Calculated properties

When the (11-20) surface of CaTiO2Te (space group P3m1) (3.7 Å film) is calculated with DFT-r2SCAN (remark: doubtful: it includes the strain energy of another functional's geometry), the specific surface energy is 0.34 J/m². We ran PET-MAD-S 1.6 (machine-learned potential) on the (110) surface of TaRu2Al (space group P4/mmm) (8.8 Å film) and found that its specific surface energy is 2.74 J/m². We ran MEAM (force field) on the B2 CoFe(110) surface (space group No. 221) (9.9 Å film) and found that its specific surface energy is 2.48 J/m². When the A-type Sc2O3(0001) surface (16.7 Å film) is calculated with rigid-ion Morse (force field), the specific surface energy is 0.53 J/m². When the (11-20) surface of anti-CdCl2-type Cs2O (space group R-3m) (6.2 Å film) is calculated with DFT (LDA) (remark: doubtful: it includes the strain energy of another functional's geometry), the specific surface energy is 0.29 J/m². We ran PET-OMAD-S (machine-learned potential) on the (001) surface of GeSiN2O (space group P21) (14.4 Å film) and found that its specific surface energy is 1.56 J/m². We ran WC on the (010) surface of Fe3Ni (space group Cmmm) (7.8 Å film) (remark: doubtful: it includes the strain energy of another functional's geometry) and found that its specific surface energy is 2.60 J/m². When the ZnLiKS2(100) surface (space group No. 119) (5.9 Å film) is calculated with PET-OMAD-S (machine-learned potential), the specific surface energy is 0.70 J/m². We ran MACE-MPA-0+D3(BJ) (machine-learned potential) on the ordered Cd0.6Hg0.4S0.8Se0.2(11-20) surface (space group No. 160) (8.5 Å film) and found that its specific surface energy is 0.41 J/m². We ran DFT-PBEsol on the (100) surface of Mn2Sb (space group P4/nmm) (5.8 Å film) (remark: not the ground state) and found that its specific surface energy is 1.53 J/m². We ran DFT-PBE on the (0001) surface of hexagonal Li3Sb (space group P63/mmc) (8.3 Å film) and found that its specific surface energy is 0.35 J/m². When the (010) surface of ZrTa3C4 (space group P21/m) (6.4 Å film) is calculated with DFT-r2SCAN, the specific surface energy is 3.48 J/m².